| Formula | Symmetry | Functional | N_3d(EF) of Ti in states/(eV·Ti atom) | N_3d(EF) of Cu in states/(eV·Cu atom) | N_3d(EF) of Zn in states/(eV·Zn atom) |
|---|---|---|---|---|---|
| CuTi5Zn2 | I4/mmm | r²SCAN | 0.82 | 0.13 | 0.014 |